Calculated properties

We ran r2SCAN on hafnium zirconium germanide (HfZr4Ge4) (No. 92) and found that its atomic volume is 19 Å³ per atom.

We ran r²SCAN+rVV10 on C15H9NO2 (No. 2) and found that its atomic volume is 9 Å³ per atom.